Computed values

r²SCAN predicts that monoclinic TiHfMoSi₆ (P2) has a mean distance between the hafnium site and the 10 closest atoms of 2.712 Å.